HSE06 on r2SCAN geometries predicts that Ge (Fd-3m) substitutionally doped with 1.4×10²¹ cm⁻³ Zn (3.12 at.%) (periodic neutral impurities, r2SCAN lattice of the undoped host, spin-orbit coupling neglected, conduction band minimum taken at the L point) (remark: this method missed its lab check; the mass is rough, as the band is strongly mixed) has a free-hole optical mass m_opt of 0.354 mₑ and an unscreened plasma frequency of 3.26 eV.